crystal; symmetry; case; functional; remark; result
decomposition of surface-bound Mo(PF)F2 to surface-bound Mo(PF)F and fluorine adatom on Mo(110); -; -; rev-vdW-DF2; this method puts whole depositions too far uphill; reaction energy with each species adsorbed separately -0.27 eV
Ga2O3 (amorphous); -; "O atom (neighbours Ga at 1.85 Å (which has 4 O), Ga at 1.89 Å (5 O), Ga at 2.04 Å (5 O); 2.37 Å from the defect) at an O vacancy (charge +2; the missing O was bonded to 3 Ga; nearest metals Ga at 2.1 Å, Ga at 2.1 Å, Ga at 2.3 Å, Ga at 2.7 Å and Ga at 3.1 Å)"; LAK on r2SCAN geometries; "such values missed their lab check; a learned potential made the glass"; "¹⁷O QCC (C_Q) 6.31 MHz; asymmetry parameter of the nuclear quadrupole interaction 0.40"
tellurium–barium neutral-atom pair in isolation; -; lowest electronic state found, interaction energy divided by the bare nuclear Coulomb repulsion; scalar-relativistic r2SCAN; not checked against measurements; "screening function at an interatomic distance of 0.8 Å 0.0152; screening function at an interatomic distance of 0.9 Å 0.0110; screening function at an interatomic distance of 1 Å 0.00802; screening function at an interatomic distance of 1.1 Å 0.00596; screening function at an interatomic distance of 1.2 Å 0.00451; screening function at an interatomic distance of 1.3 Å 0.00344"
aqueous SiF3-H + H2O reaction (Si-H cleavage); -; +3 explicit H2O, pure H2O, associative; DLPNO-CCSD(T)/CBS//B3LYP-D4 plus ωB97M-V/SMD solvation; this method missed its lab check; "ΔG(separated reactants → reactant complex) at 25 °C 25.8 kJ/mol; free energy of intermediate 1 (adduct) at 25 °C with respect to the separated reactants 15.9 kJ/mol; second-intermediate free energy referenced to the free reactants (adduct, 25 °C) 22.3 kJ/mol; Gibbs energy of the third transition state relative to the separated reactants (Si-H breaks and 2 H transfers, 25 °C) 74.6 kJ/mol; Gibbs free energy of the product complex relative to the separated reactants at 25 °C -57.3 kJ/mol"
4H-SiC(0001), with one H on each top Si atom, after adsorbing 3.1 HCl per nm²; -; removal of one surface atom as SiH2Cl(g), lateral cell area of 0.98 nm²; HSE06//r2SCAN+rVV10; "not checked against measurements; a rebuilt layer, which a real surface needn't reach; an upper bound; on the hexagonally stacked one of this polytype's two terraces"; lowest removal energy found among the sites, with any ligands supplied by the surface 2.62 eV
amorphous indium zinc oxide with an atomic In:Zn ratio of 1:1; -; "In atom (bonded to 6 O; 2.63 Å from the defect) at interstitial H (charge +1; as a hydroxyl; nearest metals In at 2.5 Å, In at 2.6 Å, In at 2.9 Å, In at 3.2 Å and Zn at 3.2 Å)"; DFT (r2SCAN); "such values missed their lab check, which had only other elements; a learned potential made the glass; includes a lasting rearrangement of the glass"; "¹¹⁵In C_Q 98 MHz; asymmetry parameter of the nuclear quadrupole interaction 0.51"
gas-phase reaction e + Bi(NH2)3 → NH2⁺ + Bi(NH2)2 + 2e; -; -; CCSD(T)//ωB97X-D3(BJ); not checked against measurements; thermochemical threshold Eth(0 K) 13.63 eV
one W atom filling a single Co vacancy 3.8 Å beneath the Co/Si-terminated (110) facet of CoSi2; -; -; rev-vdW-DF2; metastable, as the impurity lies lower away from the site; "W height above the topmost atoms of the clean surface -3.26 Å; off-centre displacement of the tungsten atom 0.53 Å; minimum W–Si interatomic distance 2.49 Å; partial charge on W from Bader analysis -0.07 e; max. host atom displacement 0.76 Å"
SiO2 on Si(001); -; Si dangling bond (backed by three Si, a model of the Pb1 centre) with added OH near the interface, 0.7 Å into the Si from interface 2; hybrid DFT (HSE06); "one site in one model; the site was built around H, so may be tight; a lower structure may be missing; not checked against measurements"; "passivation reaction energy (negative if exothermic) exchanging atoms with O2 molecules and H2 molecules (Fermi level at mid-gap of Si) -4.23 eV; ΔE_pass (from H2O, 1/2 H2 released, EF at Si midgap, negative if exothermic) -1.62 eV"
the gas-phase dissociative ionization e⁻ + GeH(OMe) → GeH + OCH3⁺ (rearranged) + 2 e⁻; -; -; PBE0-D3(BJ)//ωB97X-D3(BJ); not checked against measurements; thermochemical threshold Eth(0 K) 10.97 eV
O-deficient Si-doped monoclinic ZrO2 (P21/c), 6.25% of cations replaced by Si and 3.12% of O sites vacant without charge compensation; -; stress-free, Zr30Si2O62 SQS supercell, one configuration; DFT (PBEsol); not checked against measurements; "orientationally averaged static dielectric constant, clamped cell 20.9; ε∞ (mean) 5.70; lowest principal clamped static permittivity ε^S 17.2; intermediate principal value of the clamped static dielectric tensor 20.5; highest principal component of the static clamped-strain permittivity 25.0"
the reaction SiClF* → SiF* + Cl* on Si-terminated hexagonal MoSi2(10-11); -; -; RPBE//rev-vdW-DF2; the surface itself rearranges; reaction barrier measured from the adsorbed reactant 0.53 eV
cubic O3SrTi; Pm-3m; nitrogen at an interstitial site; hybrid DFT (HSE06); this charge state isn't settled; "shortest N–O separation, defect charge +3 1.24 Å; shortest N–O separation, defect charge +2 1.34 Å; shortest N–O separation, defect charge 0 1.30 Å; shortest N–O separation, defect charge -1 1.42 Å"
c-Si; -; substitutional gold atom next to a substitutional aluminum atom, charge -1, spin 1/2, about Cs symmetry, nucleus: Si with 3 Si at 2.34 to 2.37 Å and 1 Al at 2.43 Å, 4.49 Å from the atom with the most spin, mean of 2 alike; hybrid DFT (HSE06); -; "Voronoi spin population of the atom 0.024 electrons; s-orbital spin population in the atom's PAW sphere 0.002 electrons; PAW-sphere p spin population of the atom 0.011 electrons"
Ta(NMe2)5 adsorbed on bare Rh(111); -; coverage 1.01 × 10¹⁴ cm⁻², molecular state; r2SCAN+rVV10; at best metastable, as a reacted form is lower in r2SCAN+rVV10; "shortest bond from adsorbate Ta to surface Rh 2.69 Å; shortest bond from adsorbate C to surface Rh 2.46 Å; shortest bond from adsorbate N to surface Rh 2.12 Å; shortest bond from adsorbate H to surface Rh 1.91 Å; maximum change in Ta–N bond length upon adsorption 0.297 Å; maximum change in C–N bond length upon adsorption 0.031 Å"
reaction Ir(CH2CHCH2)3(g) + 3/2 H2(g) → Ir(s) + 9/2 C2H4(g); -; -; CCSD(T) with measured sublimation enthalpies; -; ΔH(298 K) of reaction 0.03 eV
one germanium atom incorporated on the tantalum sublattice of Al3Ta at 1.3 Å below the aluminum-terminated (110) face; -; off-site relaxation of Ge; RPBE on rescaled rev-vdW-DF2 geometries; the same calculation in rev-vdW-DF2 missed its lab check on pure metals; "reaction energy ΔE for host + Ge(s) → Ge-substituted host + Ta(s) 1.85 eV; impurity segregation energy, E(this site) − E(same site type 4.0 Å deep) -0.41 eV"
gas-phase ion-pair formation e⁻ + TaCl5(py) → TaCl4(py)⁺ + Cl⁻ + e⁻; -; py: pyridine; B2GP-PLYP-D3(BJ)//ωB97X-D3(BJ); not checked against measurements; thermochemical threshold Eth(0 K) 6.63 eV
Nb_Ta in a-Ta36Si14N50; -; mean value over the sites sampled; DFT (r2SCAN); "not checked against measurements; a learned potential made the glass; only 1 site gave a value"; energy of substitution with Nb and Ta chemical potentials taken from the bulk elements 0.03 eV
a-SiO2 (4.1 OH/nm²); -; inhibitor layer of 3-hexyne (bound by hexyne + H* → C6H11*), lateral cell area: 1.45 nm²; r2SCAN+rVV10; "this method missed its lab check on layers' densities and losses; one patch of a glass that a learned potential made; the slab has a lower form; this layer may not form"; saturation coverage θ_sat (filled until no sites remain or further molecules gain over 0.7 eV less than the first) 3.4 molecules per nm²
a-InGaZnO4 (6.9 OH/nm²); -; O atom (bonded to O, and to O of the surface) of intact adsorbed O3, areal coverage of 0.86 per square nanometer; r2SCAN on r2SCAN+rVV10 geometries; "one small patch, and a learned potential made the glass; the surface is metastable, as it has a lower form; a bond of the surface opens"; ground-state Bader charge of O -0.05 e
RuAl; Pm-3m; Pd on Ru's site; r2SCAN + defect scattering theory; not checked against measurements; specific residual resistivity (dilute limit) 1.98 μΩ cm per at.%
parallel BN bilayer along the Ab Bc → Ab Ca sliding path; -; under -1% biaxial strain, stacking listed bottom to top, anions in uppercase; r2SCAN+rVV10; not checked against measurements; "EDW (shear wall, FK model) 0.747 eV/nm; tensile domain wall energy γDW from the Frenkel-Kontorova model 1.211 eV/nm; domain wall (DW) width (tensile type, Frenkel-Kontorova estimate) 11.24 nm"
HF-aided reaction of liquid water with SiH(SiH3)2-F (a cluster model of silicon after a halogen etch) that breaks the Si-F bond; -; microsolvated by 3 additional H2O, c(etchant) = 1 mol/L, direct path without an adduct; PBE0-D3(BJ)/SMD//B3LYP-D4; "this method missed its lab check; the change with temperature is unreliable"; lg(k/s⁻¹) per bond from Eyring theory at 80 °C and c(etchant) = 1 mol/L 1.4